Simulation summary

At the PBEsol level, BiAs (R3m) shows a lowest optical phonon at the zone centre (negative if imaginary) of 91.24 cm⁻¹.
At the PBEsol level, AlGaNP (P3m1) (at 1.5 GPa) shows a lowest optical phonon at the zone centre (negative if imaginary) of 66.14 cm⁻¹.
At the SevenNet-l3i5 (machine-learned potential) level, CoW<sub>3</sub>Ge<sub>2</sub>Si<sub>6</sub> (C2/m) shows a lowest optical phonon at the zone centre (negative if imaginary) of 70.74 cm⁻¹.
At the PET-OMat-S (machine-learned potential) level, Ge<sub>2</sub>Bi<sub>2</sub>Te<sub>5</sub> (Cm) shows a lowest optical phonon at the zone centre (negative if imaginary) of -70.52 cm⁻¹.